DFT results

At the r2SCAN level, BrF₆K (R-3m, No. 166) shows a formation energy from the elements of -1.56 eV/atom.
According to r2SCAN, AlGaMgO₄ (P4₁22, No. 91) has a formation energy from the elements of -2.81 eV/atom.